1. bilayer GaS (parallel, AbbA BccB stacking), at -2% biaxial strain, sites lettered from the bottom, anions in capitals: r2SCAN+rVV10 (remark: not checked against measurements) computed band gap 2.58 eV
2. Sc,W-codoped polar orthorhombic Hf₀.₅Zr₀.₅O₂ (Pca2₁) with 12.5% Sc and 6.25% W on the cation sites, stress-free, one quasi-random Hf13Zr13Sc4W2O64 cell, uniform polarization reversal with oxygen crossing the cation planes, through Pbcm: HSE06 on r2SCAN+rVV10 geometries computed band gap (at the transition state) 3.43 eV
3. cubic rocksalt (B1) Al₀.₇₅Sc₀.₂₅N with zinc and titanium substituting 8.33% and 8.33% of the cations, respectively, stress-free, one quasi-random Al28Sc12Ti4Zn4N48 cell: r2SCAN+rVV10 (remark: the same calculation in HSE06 missed its lab check) computed band gap (counting any defect levels) 0.37 eV
4. Pca2₁ ZrO₂ with 6.25% La on cation sites, compensated by vacancies on 1.56% of O sites, (111) film at +1% biaxial strain, one quasi-random Zr30La2O63 cell, lowest unconstrained path found for polarization reversal in 32 formula units: HSE06 on r2SCAN+rVV10 geometries computed band gap (at the transition state) 4.94 eV
5. layered hexagonal (held flat) ZnS with Mg on 33.3% of the cation sites, stress-free, one quasi-random Zn32Mg16S48 cell: HSE06 on r2SCAN+rVV10 geometries (remark: this method missed its lab check) computed band gap (counting any defect levels) 2.76 eV
6. zinc-blende-type AlN alloyed with Zn and Ge at cation fractions of 4.17% and 4.17%, respectively, stress-free, one quasi-random Al44Zn2Ge2N48 cell: HSE06 on r2SCAN+rVV10 geometries (remark: this method missed its lab check) computed band gap (counting any defect levels) 3.32 eV
7. polar Pca2₁ phase of ZrO₂ with 6.25 cat.% Al and H on 3.12% of anion sites, stress-free, one quasi-random Zr30Al2O62H2 cell, uniform polarization reversal with oxygen crossing the cation planes, through Pbcm: HSE06 on r2SCAN+rVV10 geometries computed band gap (at the transition state) 5.46 eV
8. cubic rocksalt (B1) GaN with lithium and tantalum substituting 16.7% and 16.7% of the cations, respectively, stress-free, one quasi-random Ga32Li8Ta8N48 cell: HSE06 on r2SCAN+rVV10 geometries (remark: this method missed its lab check) computed band gap (counting any defect levels) 2.62 eV
9. perovskite CaTiO3 with 6 Ba for Ca and 6 Zr for Ti in 8 formula units, one quasi-random cell, stress-free, space group P1: HSE06 on r2SCAN+rVV10 geometries (remark: not checked against measurements) computed band gap 4.48 eV
10. AbC BcA parallel bilayer of CdI₂-structured CaCl₂, sites lettered from the bottom, anions in capitals: HSE06 on r2SCAN+rVV10 geometries (remark: not checked against measurements) computed band gap 7.08 eV
11. wurtzite-type ZnO with sodium substituted on 16.7% and yttrium on 16.7% of the cation sites, stress-free, one quasi-random Zn32Na8Y8O48 cell: PBEsol (remark: the same calculation in HSE06 missed its lab check) computed band gap (counting any defect levels) 1.00 eV
12. antipolar Pbca phase of ZrO₂ with 3.12% of anion sites occupied by N and 1.56% of O sites left vacant for charge compensation, clamped to the polar phase's (111) plane at 0% biaxial strain, in its own lowest orientation, Zr32O61N2 cell: HSE06 on r2SCAN+rVV10 geometries (remark: not checked against measurements) computed band gap (counting any defect levels) 4.58 eV